At the r2SCAN+rVV10 level, a Nb adatom on Os(0001) shows a distance to the nearest Os atom (at its lowest site) of 2.46 Å, a height above the clean surface's outermost atom (at its lowest site) of 1.88 Å, a Bader charge (at its lowest site) of 0.96 e, a magnitude of its Hirshfeld spin moment (at its lowest site) of 0.00 μB and an energy in the hcp hollow less that in the fcc hollow of -0.437 eV.